DFT results

We ran PET-OMAD-S (machine-learned potential) on trigonal As2CaCu2Sr (space group P-3m1, #164) (uniaxially strained by +0.75% along [0001]) and found that its elastic strain energy is 0.259 meV atom⁻¹ and its σ (uniaxial, tension positive) is 0.515 GPa.
We ran MACE-MPA-0 (machine-learned potential) on orthorhombic BaCr2O5 (space group Pmmn, #59) (+4.5% axial strain along [001] at fixed cross-section) (remark: doubtful: this method may have relaxed the cell to another structure than the given one) and found that its elastic strain energy is 7.016 meV atom⁻¹ and its σ (uniaxial, tension positive) is 3.065 GPa.
When orthorhombic MoReS2Te2 (space group Imm2, #44) ((001) biaxial strain, ε = +1.6%) is calculated with SevenNet-0 (machine-learned potential), the elastic strain energy is 1.389 meV atom⁻¹ and the average in-plane stress (tensile positive) is 0.569 GPa.
When trigonal Ga8S3Se5 (space group P3m1, #156) (+2% (0001) biaxial strain, out-of-plane dimension fixed) is calculated with r2SCAN+D3(BJ), the elastic strain energy is 7.486 meV atom⁻¹ and the average in-plane stress (tensile positive) is 2.546 GPa.
When cubic O6Pb2SnTi (space group Fm-3m, #225) (+2.25% (001) biaxial strain, out-of-plane dimension fixed) is calculated with PBEsol, the elastic strain energy is 14.54 meV atom⁻¹ and the average in-plane stress (tensile positive) is 8.062 GPa.
When beta-gallium(II) selenide (space group P63/mmc, #194) (uniaxially strained by +2% along [11-20]) is calculated with r2SCAN+D3(BJ), the elastic strain energy is 2.715 meV atom⁻¹ and the σ (uniaxial, tension positive) is 1.815 GPa.
When orthorhombic Fe2OY (space group Imma, #74) (-1.5% axial strain along [010] at fixed cross-section) is calculated with PBEsol (remark: doubtful), the elastic strain energy is 5.072 meV atom⁻¹.
We ran PET-OMat-S (machine-learned potential) on TaAgCu (space group P4/nmm) (-0.5% uniaxial strain along [100]) and found that its elastic strain energy is 0.167 meV atom⁻¹ and its σ (uniaxial, tension positive) is -0.669 GPa.
We ran N12 on rhombohedral Sb4Te3 (space group R-3m, #166) (uniaxially strained by -4.5% along [11-20]) and found that its elastic strain energy is 9.875 meV atom⁻¹ and its σ (uniaxial, tension positive) is -2.167 GPa.
When trigonal AlIn5P5Sb (space group P3m1, #156) (uniaxially strained by +2% along [1-100]) is calculated with vdW-DF2, the elastic strain energy is 2.391 meV atom⁻¹ and the σ (uniaxial, tension positive) is 1.325 GPa.
When orthorhombic calcium scandium oxide (space group Pnma, #62) (uniaxially strained by +1.5% along [010]) is calculated with PET-OMAD-S (machine-learned potential), the elastic strain energy is 2.311 meV atom⁻¹ and the σ (uniaxial, tension positive) is 4.279 GPa.
We ran MACE-MPA-0 (machine-learned potential) on hexagonal manganese(II) telluride (space group P63/mmc, #194) (+2% (0001) biaxial strain, out-of-plane dimension fixed) and found that its elastic strain energy is 6.176 meV atom⁻¹ and its average in-plane stress (tensile positive) is 2.021 GPa.
We ran CHGNet 0.3.0 (machine-learned potential) on A15 V3Sn (space group Pm-3n) (-0.5% biaxial strain in the (111) plane) and found that its elastic strain energy is 0.213 meV atom⁻¹ and its average in-plane stress (tensile positive) is -0.518 GPa.
When monoclinic Ni7Rh3 (space group C2/m, #12) ((100) biaxial strain, ε = +1%) is calculated with MACE-MPA-0 (machine-learned potential), the elastic strain energy is 2.891 meV atom⁻¹ and the average in-plane stress (tensile positive) is 3.784 GPa.
We ran PET-OMat-S (machine-learned potential) on tetrataenite (FeNi) (uniaxially strained by -1.2% along [001]) and found that its elastic strain energy is 0.800 meV atom⁻¹ and its σ (uniaxial, tension positive) is -1.904 GPa.
When cubic cesium lead trichloride ((001) biaxial strain, ε = -1%) is calculated with PBEsol, the elastic strain energy is 1.928 meV atom⁻¹ and the average in-plane stress (tensile positive) is -0.700 GPa.
When chalcopyrite silver aluminum diselenide ((001) biaxial strain, ε = +1%) is calculated with r2SCAN, the elastic strain energy is 0.782 meV atom⁻¹ and the average in-plane stress (tensile positive) is 0.511 GPa.
When BaAl2ZrO6 (space group P21/c) (+2.4% biaxial strain in the (001) plane) is calculated with MACE-MPA-0 (machine-learned potential), the elastic strain energy is 8.022 meV atom⁻¹ and the average in-plane stress (tensile positive) is 3.721 GPa.
When B-Ta2O5 (space group C2/c) (+1.5% uniaxial strain along [100]) is calculated with TM, the elastic strain energy is 1.920 meV atom⁻¹ and the σ (uniaxial, tension positive) is 3.634 GPa.
We ran r2SCAN on Ba2Bi2O5 (space group Ima2) (-4.5% biaxial strain in the (001) plane) and found that its elastic strain energy is 37.44 meV atom⁻¹ and its average in-plane stress (tensile positive) is -6.978 GPa.
We ran PET-OMat-S (machine-learned potential) on monoclinic CoCu3Ni4 (space group P2/m, #10) ((001) biaxial strain, ε = +2%) and found that its elastic strain energy is 9.309 meV atom⁻¹ and its average in-plane stress (tensile positive) is 6.395 GPa.
When orthorhombic Co6CuTi5 (space group Immm, #71) (uniaxially strained by +1.5% along [001]) is calculated with MACE-MPA-0 (machine-learned potential), the elastic strain energy is 1.245 meV atom⁻¹ and the σ (uniaxial, tension positive) is 2.123 GPa.
We ran OFR2 on rhombohedral Ge4STe3 (space group R3m, #160) ((0001) biaxial strain, ε = +0.5%) and found that its elastic strain energy is 0.125 meV atom⁻¹ and its average in-plane stress (tensile positive) is 0.304 GPa.
When C2N4O4Te3 (space group C2/c) (+3% uniaxial strain along [100], other dimensions held) is calculated with rVV10 (remark: doubtful: the cell isn't fully relaxed), the elastic strain energy is 1.795 meV atom⁻¹ and the σ (uniaxial, tension positive) is 1.089 GPa.
When hexagonal CuPbSc (space group P-62m, #189) ((10-10) biaxial strain, ε = +0.8%) is calculated with PET-MAD-S 1.6 (machine-learned potential), the elastic strain energy is 1.066 meV atom⁻¹ and the average in-plane stress (tensile positive) is 1.121 GPa.
We ran PET-OMat-S (machine-learned potential) on orthorhombic Ge5In2Sn3Sr4Zn6 (space group Fmm2, #42) ((001) biaxial strain, ε = +0.75%) and found that its elastic strain energy is 0.524 meV atom⁻¹ and its average in-plane stress (tensile positive) is 0.478 GPa.
When tetragonal SSeZr (space group P-4m2, #115) (+1% axial strain along [100] at fixed cross-section) is calculated with GFN1-xTB (tight binding), the elastic strain energy is 0.362 meV atom⁻¹ and the σ (uniaxial, tension positive) is 0.470 GPa.
When tetragonal Al4Cr3 (space group I4/mmm, #139) (-2.4% (001) biaxial strain, out-of-plane dimension fixed) is calculated with PET-OMat-S (machine-learned potential), the elastic strain energy is 17.97 meV atom⁻¹ and the average in-plane stress (tensile positive) is -9.368 GPa.
When Ruddlesden–Popper O7Sr3V2 (space group I4/mmm, #139) (+3.6% axial strain along [100] at fixed cross-section) is calculated with PBEsol (remark: doubtful), the elastic strain energy is 12.92 meV atom⁻¹ and the σ (uniaxial, tension positive) is 8.939 GPa.
We ran PBEsol on orthorhombic Ge4Se5Sn (space group Immm, #71) (uniaxially strained by -1% along [001]) and found that its elastic strain energy is 0.649 meV atom⁻¹ and its σ (uniaxial, tension positive) is -0.865 GPa.
We ran PBEsol on tetragonal aluminium telluride (space group I41md, #109) (uniaxially strained by +1.2% along [110]) and found that its elastic strain energy is 0.152 meV atom⁻¹ and its σ (uniaxial, tension positive) is 0.128 GPa.
When OsRuRh8 (space group P2/m) (-2% biaxial strain in the (100) plane) is calculated with PBEsol, the elastic strain energy is 24.22 meV atom⁻¹ and the average in-plane stress (tensile positive) is -15.13 GPa.